Computed values

fivefold site of GaF<sub>3</sub>(01-12), reaction Ga* + DME(g) → Ga(DME)* (DME = 1,2-dimethoxyethane) at a top Ga atom (originally bonded to 5 F), 2.01 nm² surface cell; HSE06-D3(BJ)//r²SCAN+rVV10 (remark: not checked against measurements); reaction energy ΔE for taking up the ligand -1.65 eV
m-HfO<sub>2</sub>(-111) fluorinated to 18.3 F per nm², reaction Hf* + NH3(g) → Hf(NH3)* at a top Hf atom (originally bonded to 6 F; already out on the surface, 6.3 Å from its lattice site), rebuilt surface geometry, in-plane cell area 1.31 nm²; rev-vdW-DF2//r²SCAN+rVV10 (remark: not checked against measurements; the surface has many rebuilt forms, and lower ones may exist; the surface is metastable, as it has a lower form); reaction energy ΔE for taking up the ligand -1.24 eV